r2SCAN run on GdPdTl in No. 189 finished: imaginary part of the interband dielectric function at 0.5 eV = 46, imaginary part of the interband dielectric function at 0.75 eV = 29, imaginary part of the interband dielectric function at 1 eV = 30, imaginary part of the interband dielectric function at 1.25 eV = 28, imaginary part of the interband dielectric function at 1.5 eV = 24, imaginary part of the interband dielectric function at 2 eV = 18
r2SCAN run on Sc3PdIn3Ge2 in P-62m finished: magnitude of e²qQ/h at the Pd site = 3.11 MHz, highest nuclear quadrupole resonance frequency of palladium = 0.932 MHz, electric field gradient (EFG) V_zz at indium nuclei = -9.60 ×10²¹ V/m², quadrupole asymmetry parameter for indium = 0.25, magnitude of e²qQ/h at the In site = 179 MHz, highest nuclear quadrupole resonance frequency of indium = 29.7 MHz
r2SCAN run on Pd4Cu4Au in I4/mmm finished: ratio of absorption cross-section to particle volume for a small sphere suspended in water at wavelengths of 400 to 700 nm = 21 μm²/μm³, ratio of absorption cross-section to particle volume for a small sphere suspended in water at wavelengths of 700 to 1350 nm = 4.4 μm²/μm³
r2SCAN run on PaO2F in P3m1 finished: number of 2p electrons per fluorine atom in filled states = 5.4, normalized first moment of the occupied F 2p projected density of states about the VBM = -4.61 eV
r2SCAN run on Co3Se4V in No. 160 finished: electron effective mass = 5.80 m_e
r2SCAN run on HfNa2O6Re in No. 87 finished: ratio of absorption cross-section to particle volume for a small sphere suspended in water at wavelengths of 400 to 700 nm = 1.1 μm²/μm³, ratio of absorption cross-section to particle volume for a small sphere suspended in water at wavelengths of 700 to 1350 nm = 29 μm²/μm³
r2SCAN run on La2MgZn2 in No. 127 finished: calculated E_g = 0.00 eV
r2SCAN run on CeCu2Si2 in No. 139 finished: plasma frequency ω_p = 2.58 eV, RMS Fermi velocity = 3.08 ×10⁵ m/s, ρ_0 × λ = 25.2 ×10⁻¹⁶ Ω m², lowest free-carrier plasma energy = 2.39 eV, ħω_p (max) = 2.67 eV, resistivity scaling figure of merit ρλ for the best axis = 23.6 ×10⁻¹⁶ Ω m²
r2SCAN run on BaSn(AsO4)2 in P-3 finished: second-order elastic constant C15 = 0.2 GPa
r2SCAN run on Ga3Hf5 in No. 193 finished: imaginary part of the interband dielectric function at 0.5 eV = 30, imaginary part of the interband dielectric function at 0.75 eV = 26, imaginary part of the interband dielectric function at 1 eV = 28, imaginary part of the interband dielectric function at 1.25 eV = 29, imaginary part of the interband dielectric function at 1.5 eV = 25, imaginary part of the interband dielectric function at 2 eV = 24
r2SCAN+rVV10 run on AtCdPo in No. 12 finished: electric field gradient (EFG) V_zz at cadmium nuclei = 7.30 ×10²¹ V/m², quadrupole asymmetry parameter for cadmium = 0.44, electric field gradient (EFG) V_zz at polonium nuclei = 127 ×10²¹ V/m², quadrupole asymmetry parameter for polonium = 0.22, electric field gradient (EFG) V_zz at astatine nuclei = -83.5 ×10²¹ V/m², quadrupole asymmetry parameter for astatine = 0.28
r2SCAN run on La3MgZn in No. 63 finished: V/N = 30.7 Å³/atom
r2SCAN run on Hf2IrZr in No. 63 finished: mean Bader basin volume V_Bader of Hf = 18.6 Å^3, mean Bader basin volume V_Bader of Zr = 18.2 Å^3, mean Bader basin volume V_Bader of Ir = 27.8 Å^3
r2SCAN run on AlCu2La2 in No. 127 finished: ratio of absorption cross-section to particle volume for a small sphere suspended in water at wavelengths of 400 to 700 nm = 18 μm²/μm³, ratio of absorption cross-section to particle volume for a small sphere suspended in water at wavelengths of 700 to 1350 nm = 5.6 μm²/μm³
r2SCAN run on FGdO3S in No. 11 finished: J_s = 0.81 T
r2SCAN run on AgNi3Sb4Sr2 in No. 115 finished: energy width ΔE of the hyperbolic window = 0.00 eV, average interband contribution to Im(ε) in the 800–2500 nm range = 29
r2SCAN run on Ba3La2MoO9 in No. 164 finished: mean Bader basin volume V_Bader of Ba = 25.7 Å^3, mean Bader basin volume V_Bader of La = 17.6 Å^3, mean Bader basin volume V_Bader of Mo = 8.3 Å^3, mean Bader basin volume V_Bader of O = 15.4 Å^3
r2SCAN run on AcAsHLi in No. 129 finished: average Li Bader charge = 0.86 e, average Ac Bader charge = 1.88 e, average As Bader charge = -2.02 e, average H Bader charge = -0.72 e
r2SCAN+rVV10 run on CaCl6KSb in No. 149 finished: E_form = -1.92 eV/atom
r2SCAN run on Ag2Mg2Zr3 in No. 65 finished: number of 4d electrons per zirconium atom in filled states = 3.1, Zr 4d-band center vs. E_F (occupied states) = -1.42 eV, number of 4d electrons per silver atom in filled states = 9.8, Ag 4d-band center vs. E_F (occupied states) = -5.46 eV
r2SCAN run on Ag8Al3Ga2 in No. 12 finished: energy width ΔE of the hyperbolic window = 0.00 eV, average interband contribution to Im(ε) in the 800–2500 nm range = 50
r2SCAN run on AuNiRh2Sc4 in No. 166 finished: E_form = -0.82 eV/atom
r2SCAN run on Ge4LaRh4Y in No. 123 finished: electronic density of states at the Fermi level N(E_F) = 0.50 per eV per atom
r2SCAN+rVV10 run on AuSTe2 in No. 2 finished: second-order elastic constant C11 = 65.0 GPa, second-order elastic constant C12 = 11.4 GPa, second-order elastic constant C13 = 12.5 GPa, second-order elastic constant C22 = 30.5 GPa, second-order elastic constant C23 = 12.1 GPa, second-order elastic constant C33 = 25.0 GPa